tetragonal Si2C3 (space group I-4m2, No. 119), neutral missing C atom (v_C) (site 4 of 4), 50-atom cell
functional: HSE06@PBE
calculated maximum bandgap in the neighbourhood of the Fermi energy: 1.534 eV
calculated highest occupied to lowest unoccupied eigenvalue gap: 1.534 eV

tetragonal Ti2RuCu (space group P4/mmm, No. 123)
functional: PBEsol
E_form: -0.39 eV atom⁻¹

monoclinic NaLaGa8 (space group C2/m, No. 12)
functional: PBE
minimum optical phonon frequency ω_min at the Γ point (imaginary modes negative): 33.92 cm⁻¹

rhombohedral NaLiTaNbO6 (space group R3, No. 146)
functional: PBEsol
density: 5.868 g/cm^3
mean nearest-neighbour distance: 1.975 Å
a: 5.336 Å
c: 13.76 Å
average nearest-neighbor distance around Ta (CN = 6): 1.992 Å
average nearest-neighbor distance around Nb (CN = 6): 1.991 Å

monoclinic zinc metaphosphate (space group C2/c, No. 15)
functional: PBE
calculated band-gap energy: 4.65 eV

TaNbRu2 (space group P2/m), (100) surface, 13.5 Å film
functional: r²SCAN
work function: 4.43 eV

trigonal WSiC2 (space group P3m1, No. 156), (11-20) facet, 6.2 Å film
functional: r2SCAN+rVV10
density of states within about 0.2 eV of the Fermi energy: 0.254 states/eV per atom

trigonal TaNbS3Se (space group P3m1, No. 156), Al substitutional on Nb (Al_Nb), 1 in 4
functional: LDA
remark: doubtful: it includes the strain energy of another functional's geometry
substitution energy E_sub: 2.60 eV

SiO2 (space group Cc)
functional: PBE
calculated band-gap energy: 5.57 eV
expt.: SiO2 (amorphous): band gap = 8.9 eV (approximate)

trigonal Ge2SiC (space group P3m1, No. 156), neutral Ge antisite on the C site (Ge_C), 36-atom cell
functional: PBE
density of states within about 0.4 eV of the Fermi energy: 0.144 states/eV per atom

monoclinic K2La2Si3CO12 (space group Pm, No. 6)
functional: PBEsol
remark: doubtful: the cell and its end members may not have kept one structure
energy relative to the composition-weighted average of KLaC2O6 and KLaSi2O6 in their Pmn21 forms: 6.330 meV per atom

monoclinic Y9Sc2InN12 (space group C2/m, No. 12)
functional: LDA
remark: doubtful: it includes the strain energy of another functional's geometry
energy relative to the composition-weighted average of Y3ScN4 and Y3InN4 in their R-3m forms: 6.058 meV per atom